r2SCAN run on HfNbMn4 (P63mc), (21-30) surface finished: work function Φ = 3.98 eV
r2SCAN run on Th5NiN4 (R3m) finished: cell volume per atom = 18.5 Å^3/atom
r2SCAN run on Mo6CaS8 (R-3) finished: cell volume per atom = 18.7 Å^3/atom
r2SCAN run on Ca3SiO5 (P63mc), (0001) slab (remark: may be polar) finished: E_surf = 1.41 J m-2
r²SCAN+rVV10 run on SnBi2Te5 (Pm) finished: net magnetic moment μ = 0.00 Bohr magnetons per atom
the RPA on formation and cohesion (on r²SCAN's orbitals) run on Cd2Hg (I4/mmm) finished: RPA atomization energy per atom = 0.82 eV atom⁻¹, ACFDT-RPA formation energy = -0.01 eV atom⁻¹
r2SCAN run on Zn2CuO3 (C2/c) finished: cell volume per atom = 11.1 Å^3/atom
PBEsol run on AcCoNi4 (P-6m2), (11-20) surface finished: E_surf = 1.76 J m-2